compound & symmetry & system & method & surface energy [J/m2] \\
\hline
VWMo₂Si₈ (010) & Cmm2 & 3.9 Å thick film & r2SCAN+rVV10+SOC & 2.67 \\